Simulation summary

We ran WC on Ni4RhTi (F-43m, no. 216) and found that its volume is 11.8 Å³/atom.
We ran DFT (PBEsol) on Mn2CoRhZn4 (P4/mmm) (1 + 1 superlattice) and found that its elastic constant C44 is 97.38 GPa and its Poisson's ratio (Hill average) is 0.331.
When Zr2Ge (I4/mcm, no. 140) is calculated with DFT (PBEsol), the elastic Debye temperature is 431.2 K.
We ran DFT (PBEsol) on FeYC2 (Cc, no. 9) and found that its density of states within about 0.4 eV of the Fermi level is 0.593 states/eV per atom.
When NiCuO2 (Pmmm, no. 47) (1/1 SL) is calculated with MACE-MPA-0 (machine-learned potential) (remark: doubtful: it relaxed to a cell whose proportions differ from the given one's by over 8%), the volume is 10.9 Å³/atom.
When rock-salt YN (Fm-3m) is calculated with vdW-DF-cx, the shear modulus (Hill average) is 131.8 GPa, the Young's modulus (Hill average) is 316.2 GPa, the elastic constant C11 is 368.0 GPa, the elastic constant C12 is 79.06 GPa, the elastic constant C44 is 124.0 GPa and the Poisson's ratio (Hill average) is 0.200.
We ran PBEsol+DMFT on NiLa (P63/mmc, no. 194) and found that its largest lasting moment of a d shell in the paramagnet is 0.036 μB, its largest instantaneous moment of a d shell is 1.016 μB and its mass enhancement of the quasiparticles is 1.108.
When Ta2Nb2FePt (Cmme) (1 + 1 superlattice) is calculated with DFT (PBEsol), the volume is 16.3 Å³/atom.
We ran DFT (r2SCAN) on La2NiPtCu4 (Pc) (2 + 2 superlattice) and found that its density is 8.684 g/cm³, its mean distance to the nearest neighbour is 2.548 Å, its lattice constant a is 5.441 Å, its lattice constant b is 8.446 Å, its lattice constant c is 7.318 Å and its β of the conventional cell is 116.7 °.
We ran r2SCAN-L on Cs2RuI6 (Fm-3m) and found that its net magnetic moment is 0.22 μB/atom.
We ran DFT (PBEsol) on PdNiMgSrSi2 (P2/c, no. 13) (2/2 SL) and found that its density of states within about 0.4 eV of the Fermi level is 0.453 states/eV per atom.
We ran MGGAC on Al4NiPt2Co (Pmmm, no. 47) and found that its density of states within about 0.4 eV of the Fermi level is 0.321 states/eV per atom, its spin polarisation near the Fermi level is -5.54 % and its largest spin moment on one atom is 1.315 μB.
When Ni3Li (Pm-3m) is calculated with LAK, the density of states within about 0.4 eV of the Fermi level is 0.737 states/eV per atom, the spin polarisation near the Fermi level is -69.61 % and the largest spin moment on one atom is 0.629 μB.
We ran DFT (PBEsol) on GaCuCoRu (P4mm, no. 99) and found that its volume is 12.1 Å³/atom.
We ran DFT (r2SCAN) on VCoSe3 (P21/m, no. 11) and found that its computed band gap is 0.00 eV.
We ran DFT (r2SCAN) on BiGa2Sb (P-4m2, no. 115) (4/4 SL) and found that its volume is 30.4 Å³/atom.
When CuBaAs (P63/mmc, no. 194) is calculated with DFT (r2SCAN), the density of states within about 0.4 eV of the Fermi level is 0.122 states/eV per atom.
We ran DFT (PBEsol) on Mg2PdCu3 (R-3m) and found that its formation energy is -0.28 eV/atom.
We ran GW (G₀W₀@r2SCAN) on HgMgS2 (I-42d, no. 122) and found that its computed band gap is 2.53 eV.
We ran DFT (PBEsol) on FePtNi (P-6m2) and found that its net magnetic moment is 1.28 μB/atom.
When SmMnGa (P4/nmm) is calculated with MVS, the net magnetic moment is 3.24 μB/atom.
When B2 AlPd (Pm-3m, no. 221) is calculated with MS2, the density of states within about 0.4 eV of the Fermi level is 0.316 states/eV per atom.
When Al2Au2Ba (P4/nmm, no. 129) is calculated with DFT (r2SCAN), the reflectance at 589 nm is 64.89 %, the extinction coefficient at 589 nm is 3.798 and the extinction coefficient at 193 nm is 1.739.
We ran DFT (PBEsol) on Mn2HfAsP (P4/mmm, no. 123) (1/1 SL) and found that its formation energy is -0.63 eV/atom.
We ran EV93 on KNaNb2O6 (sodium potassium niobate) (P4mm, no. 99) (1/1 SL) and found that its median energy of the optical transitions is 5.618 eV.
When TaNbAu6Zn4 (P4/mmm) (2 + 2 superlattice) is calculated with DFT (PBEsol), the density of states within about 0.4 eV of the Fermi level is 0.407 states/eV per atom.
We ran DFT (r2SCAN) on MoGd2O2 (I4/mmm, no. 139) and found that its net magnetic moment is 3.60 μB/atom.
We ran DFT (r2SCAN) on Ta3Te (Pm-3n, no. 223) and found that its density of states within about 0.4 eV of the Fermi level is 0.469 states/eV per atom.
We ran EAM (force field) on Ta2WTi (P4/mmm) and found that its volume is 17.2 Å³/atom.
When TaN (tantalum mononitride) (P-62m, no. 189) is calculated with DFT (PBEsol), the density of states within about 0.4 eV of the Fermi level is 0.117 states/eV per atom.
When PtFe2Nb (P4/mmm, no. 123) is calculated with RPA@PBEsol (remark: doubtful: it includes the strain energy of another functional's geometry), the formation energy is -0.25 eV/atom.
When HgCdC2N4 (R-3m, no. 166) (1/1 SL) is calculated with DFT (PBEsol), the mean electronic relative permittivity is 5.491 and the long-wavelength refractive index (mean over directions) is 2.343.